Simulation summary

CaClCsI3Rb [Imm2]
functional: PBEsol
remark: without LO-TO splitting
highest-frequency Γ mode without LO–TO splitting: 275 cm^-1

AlIn5N3P3 [P3m1], +5.4% shear strain between [0001] and [1-100]
functional: PBEsol
remark: without LO-TO splitting
highest-frequency Γ mode without LO–TO splitting: 675 cm^-1

Cd2HgMg2S5 [R3m]
functional: PBEsol
remark: without LO-TO splitting
highest-frequency Γ mode without LO–TO splitting: 380 cm^-1

O3Rb [P2_1]
functional: PBEsol
remark: without LO-TO splitting
highest-frequency Γ mode without LO–TO splitting: 1066 cm^-1

wurtzite-kesterite Ag2S4SiZn, +1.5% biaxial strain in the (010) plane
functional: r²SCAN
remark: without LO-TO splitting
highest-frequency Γ mode without LO–TO splitting: 512 cm^-1

Mg3CuGa3Ge2 [P-62m]
functional: PBEsol
remark: without LO-TO splitting
highest-frequency Γ mode without LO–TO splitting: 237 cm^-1

ordered CdS0.6Se0.4 [I-4m2], -1% uniaxial strain along [001]
functional: PBEsol
remark: without LO-TO splitting
highest-frequency Γ mode without LO–TO splitting: 276 cm^-1

Cu2F6Te [P-31m]
functional: PBEsol
remark: without LO-TO splitting
highest-frequency Γ mode without LO–TO splitting: 348 cm^-1

AlAs3Bi3In5 [P3m1], -2% uniaxial strain along [11-20]
functional: PET-OMat-S+D3(BJ) (machine-learned potential)
remark: without LO-TO splitting
highest-frequency Γ mode without LO–TO splitting: 340 cm^-1

cubic F6GeRb2
functional: PBEsol
remark: without LO-TO splitting
highest-frequency Γ mode without LO–TO splitting: 599 cm^-1

BaCdGa2Al [I-4m2]
functional: PET-MAD-S 1.6 (machine-learned potential)
remark: without LO-TO splitting
highest-frequency Γ mode without LO–TO splitting: 228 cm^-1

Cd2MgSe4Zn [Pm], at 2 GPa
functional: r²SCAN
remark: without LO-TO splitting
highest-frequency Γ mode without LO–TO splitting: 294 cm^-1

Br2O2Pb2Zn [C2/m], on the lattice of Pb2ZnO2I2
functional: r²SCAN+rVV10
remark: without LO-TO splitting
highest-frequency Γ mode without LO–TO splitting: 517 cm^-1

Lu2O7Sn2 [C2/m]
functional: HISS
remark: without LO-TO splitting
highest-frequency Γ mode without LO–TO splitting: 946 cm^-1

C3Hf2Mo2 [I4/mmm]
functional: SevenNet-0 (machine-learned potential)
remark: without LO-TO splitting
highest-frequency Γ mode without LO–TO splitting: 611 cm^-1

C3Mg2 [C2/m]
functional: PBEsol
remark: without LO-TO splitting
highest-frequency Γ mode without LO–TO splitting: 1718 cm^-1